Formula; System; Functional; Remark; Result
OH-containing amorphous SiO2 (OH/Si molar ratio 1/6, cell composition Si36O75H6); one NO molecule, at one cell's bottleneck, in a ring of 7 Si and 7 O atoms, centred 2.02 Å from the nearest atom of the undisturbed glass, closest contact O to H 2.38 Å; PBE0-D3(BJ) on r²SCAN+rVV10 geometries; "not checked against measurements; the glass is a bond-switching model; the search can miss sites where the gas takes an electron or reacts; the top is approximate, as no saddle converged"; "gas permeation barrier, taken as the maximum insertion energy along the easiest path through the glass with respect to the free gas 0.93 eV; migration barrier from the lowest-energy site to the highest saddle point on the most favorable path through the glass 1.19 eV"
Si-rich hydrogenated amorphous silicon nitride (a-SiN:H, 13 at.% H, Si52N56H16 supercell); one H2 molecule; r²SCAN+rVV10; "not checked against measurements; the glass is a bond-switching model; in some cells what the saddle joins is unconfirmed, or a lower path may be missing, or the top is approximate, as no saddle converged"; "gas permeation barrier, taken as the maximum insertion energy along the easiest path through the glass with respect to the free gas (median of 5 supercells) 1.59 eV; permeation barrier height ΔE‡ + ΔZPE (highest point of the easiest path through the glass minus the free gas, median of 5 cells) 1.74 eV; median of E_TS − E_min for diffusion over 5 cells (TS: highest point of the easiest path through the glass, min: lowest-energy site) 1.57 eV; diffusion activation barrier E_D with zero-point vibrational energy (deepest well to the highest point on the easiest path through the amorphous matrix, median for 5 cells) 1.64 eV"